Calculated properties

We ran DFT-PBEsol on the (010) face of InBiS2 in C2/m, monoclinic (5.6 Å film) and found that its E_surf is 0.37 J m⁻².
When La2AsN in P4/mmm, tetragonal is calculated with PBEsol+D3(BJ) (remark: doubtful: it includes the strain energy of another functional's geometry), the ΔE_mix vs. Fm-3m LaN and Fm-3m LaAs is 395.1 meV/atom.
When Cs2MnBr6 in Fm-3m, cubic is calculated with DFT-HSE06, the magnetic moment is 0.33 μB per atom.
We ran r2SCAN+D3(BJ) on a neutral Pd-on-Au antisite defect (Pd_{Au}) (12-fold site) in La2Pd2Au3 in C2/m, monoclinic (28-atom cell, from the pure elements) and found that its E_f is 0.10 eV.